When NbAu [P4/mmm] is calculated with PBEsol, the near-Fermi-level density of states (DOS, window half-width ≈ 0.2 eV) is 0.986 states/eV per atom and the mean Fermi speed is 5.152 10⁵ m/s.